First-principles data

Ca2RhZn [Amm2]
functional: r2SCAN meta-GGA
unscreened free-carrier plasma energy ħω_p: 3.77 eV
lowest principal unscreened plasma frequency: 2.98 eV
lowest plasmon energy: 6.38 eV
negative of the ratio of the real to the imaginary part of the permittivity at 633 nm: 0.37
total solar absorptance of an opaque surface: 42 %
light transmittance τv of a 10 nm layer: 33 %

HfZr2NiIr2Ga3 [Amm2]
functional: r2SCAN meta-GGA
unscreened free-carrier plasma energy ħω_p: 2.12 eV
lowest principal unscreened plasma frequency: 0.95 eV
lowest plasmon energy: 17.22 eV
total solar absorptance of an opaque surface: 46 %
light transmittance τv of a 10 nm layer: 22 %
width of the hyperbolic frequency range: 0.00 eV

NbPd2Zn [P4/mmm]
functional: r2SCAN meta-GGA
unscreened free-carrier plasma energy ħω_p: 5.55 eV
lowest principal unscreened plasma frequency: 5.37 eV
lowest plasmon energy: 11.71 eV
negative of the ratio of the real to the imaginary part of the permittivity at 633 nm: 0.29
total solar absorptance of an opaque surface: 37 %
light transmittance τv of a 10 nm layer: 24 %

CrMn2CoN [P4/mmm]
functional: r2SCAN meta-GGA
unscreened free-carrier plasma energy ħω_p: 3.50 eV
lowest principal unscreened plasma frequency: 2.84 eV
lowest plasmon energy: 12.33 eV
total solar absorptance of an opaque surface: 50 %
light transmittance τv of a 10 nm layer: 25 %
width of the hyperbolic frequency range: 0.00 eV

La8Ag2Al [C2/m]
functional: r2SCAN meta-GGA
unscreened free-carrier plasma energy ħω_p: 2.56 eV
lowest principal unscreened plasma frequency: 2.27 eV
lowest plasmon energy: 10.78 eV
negative of the ratio of the real to the imaginary part of the permittivity at 633 nm: 0.52
total solar absorptance of an opaque surface: 33 %
light transmittance τv of a 10 nm layer: 23 %

Ca3Cu2Zn2Si4 [Immm]
functional: r2SCAN meta-GGA
unscreened free-carrier plasma energy ħω_p: 4.11 eV
lowest principal unscreened plasma frequency: 3.19 eV
lowest plasmon energy: 14.33 eV
total solar absorptance of an opaque surface: 49 %
light transmittance τv of a 10 nm layer: 43 %
width of the hyperbolic frequency range: 0.00 eV

Ru2GeP [P21/c]
functional: r2SCAN meta-GGA
unscreened free-carrier plasma energy ħω_p: 1.67 eV
lowest principal unscreened plasma frequency: 1.49 eV
lowest plasmon energy: 22.36 eV
total solar absorptance of an opaque surface: 52 %
light transmittance τv of a 10 nm layer: 24 %
width of the hyperbolic frequency range: 0.00 eV

Y2GaAl [Fm-3m]
functional: r2SCAN meta-GGA
unscreened free-carrier plasma energy ħω_p: 4.01 eV
lowest plasmon energy: 13.59 eV
interband transition threshold: 0.45 eV
negative of the ratio of the real to the imaginary part of the permittivity at 633 nm: 0.09
total solar absorptance of an opaque surface: 40 %
light transmittance τv of a 10 nm layer: 16 %

Y2NiAu3Ga4 [P-4m2]
functional: r2SCAN meta-GGA
unscreened free-carrier plasma energy ħω_p: 5.27 eV
lowest principal unscreened plasma frequency: 4.90 eV
lowest plasmon energy: 13.70 eV
negative of the ratio of the real to the imaginary part of the permittivity at 633 nm: 0.33
total solar absorptance of an opaque surface: 37 %
light transmittance τv of a 10 nm layer: 30 %

Ba3YZn4 [P4/mmm]
functional: r2SCAN meta-GGA
unscreened free-carrier plasma energy ħω_p: 3.81 eV
lowest principal unscreened plasma frequency: 1.96 eV
lowest plasmon energy: 8.96 eV
negative of the ratio of the real to the imaginary part of the permittivity at 633 nm: 0.50
total solar absorptance of an opaque surface: 38 %
light transmittance τv of a 10 nm layer: 36 %

SrMg3 [R-3m]
functional: r2SCAN meta-GGA
unscreened free-carrier plasma energy ħω_p: 4.38 eV
lowest principal unscreened plasma frequency: 4.27 eV
lowest plasmon energy: 9.79 eV
negative of the ratio of the real to the imaginary part of the permittivity at 633 nm: 1.1
total solar absorptance of an opaque surface: 24 %
light transmittance τv of a 10 nm layer: 36 %

SmScSi [I4/mmm]
functional: r2SCAN meta-GGA
unscreened free-carrier plasma energy ħω_p: 2.24 eV
lowest principal unscreened plasma frequency: 1.55 eV
lowest plasmon energy: 14.14 eV
total solar absorptance of an opaque surface: 52 %
light transmittance τv of a 10 nm layer: 29 %
width of the hyperbolic frequency range: 0.00 eV

SrCa4Ir [Immm]
functional: r2SCAN meta-GGA
unscreened free-carrier plasma energy ħω_p: 3.00 eV
lowest principal unscreened plasma frequency: 2.47 eV
lowest plasmon energy: 8.49 eV
negative of the ratio of the real to the imaginary part of the permittivity at 633 nm: 0.82
total solar absorptance of an opaque surface: 38 %
light transmittance τv of a 10 nm layer: 56 %

Hf2NbRh5 [Pbam]
functional: r2SCAN meta-GGA
unscreened free-carrier plasma energy ħω_p: 3.06 eV
lowest principal unscreened plasma frequency: 2.82 eV
lowest plasmon energy: 11.11 eV
total solar absorptance of an opaque surface: 44 %
light transmittance τv of a 10 nm layer: 20 %
width of the hyperbolic frequency range: 0.00 eV

MgRuP [P-62m]
functional: r2SCAN meta-GGA
unscreened free-carrier plasma energy ħω_p: 3.05 eV
lowest principal unscreened plasma frequency: 1.83 eV
lowest plasmon energy: 19.96 eV
total solar absorptance of an opaque surface: 48 %
light transmittance τv of a 10 nm layer: 28 %
width of the hyperbolic frequency range: 0.19 eV

CaLaIn2 [Fm-3m]
functional: r2SCAN meta-GGA
unscreened free-carrier plasma energy ħω_p: 4.69 eV
lowest plasmon energy: 10.21 eV
negative of the ratio of the real to the imaginary part of the permittivity at 633 nm: 0.12
total solar absorptance of an opaque surface: 39 %
light transmittance τv of a 10 nm layer: 19 %
average interband dielectric loss factor ε″ over the 800–2500 nm band: 20